Task: estimate the HSE06 result for Ru2NiAl3 in No. 123 (keeping the Ru2RhAl3 lattice).
Answer: DOS near E_F (about ±0.2 eV) 0.316 states/eV per atom

Task: estimate the r²SCAN result for RbKAu2Se2 in No. 38.
Answer: computed E_gap 2.16 eV

Task: estimate the MACE-MPA-0 (machine-learned potential) result for CsCuClI in Cmcm.
Answer: Θ_D (elastic) 128.4 K

Q: What does PBE0+SOC give for SrCaNI in No. 164 (-0.5% (0001) biaxial strain)?
A: The computed smallest direct gap is 3.714 eV.